Simulation summary

Calculations on Re on Mo's site in amorphous MoN (mean over sites) with PBEsol on r2SCAN geometries (remark: not checked against measurements; a learned potential made the glass; only 1 site gave a value; sites were chosen for an easy hop of the host's atom) yield a binding energy to a neighboring Mo vacancy (positive = attractive) of 0.23 eV and an activation energy of the vacancy hop relative to that of Mo itself (difference in barriers minus vacancy binding) of -0.15 eV.